First-principles data

a-In-Ga-O (In:Ga = 1:5) containing an H_i defect, structure 4, 180 atoms per cell
functional: DD-PBE0 + transition-state theory with r²SCAN prefactors
remark: a learned potential made the glass; the activation energy is too high, to judge by measurements
log10 of the defect diffusion coefficient in cm²/s for charge state +1 at 100 °C: -19.2